We ran r2SCAN+rVV10 on the band of the torsion of OH bonded to Si (2 modes per cell) at the reacting site after the step O-H* + Hf(OMe)4 → O-Hf(OMe)3* + MeOH on α-cristobalite SiO2(101) slab bearing 4.9 single silanols (≡Si-OH) per square nanometer of surface (slab model with a cell area of 1.6 nm²) (remark: not checked against measurements; the product may have lower forms) and found that its absolute IR intensity A per cell (E-field perpendicular to the surface) is 13 km/mol.